DFT results

r2SCAN meta-GGA run on Fe17H3Th2 (R-3m) finished: d ln μ/d ln V of the magnetic moment μ = 0.63, bulk modulus = 146 GPa
r2SCAN+U run on SrBiMn2O6 (Cm) finished: d ln μ/d ln V of the magnetic moment μ = 0.47, bulk modulus = 141 GPa
r2SCAN+U run on Fe2VO3(PO4) (Cm) finished: d ln μ/d ln V of the magnetic moment μ = -0.02, bulk modulus = 117 GPa
r2SCAN meta-GGA run on Hf6FeAs2 (P-62m) finished: d ln μ/d ln V of the magnetic moment μ = 3.24, bulk modulus = 138 GPa
r2SCAN meta-GGA run on Co4TaTi3 (R-3m) finished: d ln μ/d ln V of the magnetic moment μ = 1.74, bulk modulus = 176 GPa
r2SCAN meta-GGA run on AlSe4V2 (Fd-3m) finished: d ln μ/d ln V of the magnetic moment μ = 0.32, bulk modulus = 80.3 GPa
r2SCAN+rVV10 run on BiLa3N (P63/mmc) finished: d ln μ/d ln V of the magnetic moment μ = 2.51, bulk modulus = 58.4 GPa
r2SCAN meta-GGA run on FeGe2Mg2Ru (Ibam) finished: d ln μ/d ln V of the magnetic moment μ = 0.70, bulk modulus = 95.5 GPa